Simulation summary

With ωB97M-V//r²SCAN+rVV10, we obtain for MoO2Cl2/Si(100)-(2×1)-Cl (one Cl bonded to each dimer atom) (coverage 0.85 per nm², reacted: MoO2Cl3 (with Cl from the surface, on Si)) (remark: not checked against measurements; other products may be lower) an adsorption energy with surface reaction, referenced to the gas-phase molecule (exothermic negative) of -0.38 eV. Calculations on ZnMe2 adsorbed on bare amorphous InGaZnO4 (coverage 0.86 per nm², reacted: split into ZnCH3 (on O) and CH3 (on In), 1 Zn-C bond opened) with r²SCAN+rVV10 (remark: not checked against measurements; one small patch, and a learned potential made the glass; other products may be lower) yield an adsorption energy with surface reaction, referenced to the gas-phase molecule (exothermic negative) of -2.53 eV. Calculations on SiMe3Cl adsorbed on bare monoclinic HfO2(-111) (coverage 0.76 per nm², reacted: split into SiC3H9 (on O) and Cl (on Hf), 1 Si-Cl bond opened) with rev-vdW-DF2//r²SCAN+rVV10 (remark: not checked against measurements; other products may be lower) yield an adsorption energy with surface reaction, referenced to the gas-phase molecule (exothermic negative) of -2.14 eV. Calculations on SiH4 adsorbed on bare rutile TiO2(110) (coverage 0.87 per nm², reacted: split into SiH3 (on O) and H (on O), 1 Si-H bond opened) with HSE06-D3//r²SCAN+rVV10 (remark: not checked against measurements; electrons probably enter the slab's conduction band, so it's sensitive to the cell and method; depends on the slab's thickness; other products may be lower) yield an adsorption energy with surface reaction, referenced to the gas-phase molecule (exothermic negative) of -1.10 eV.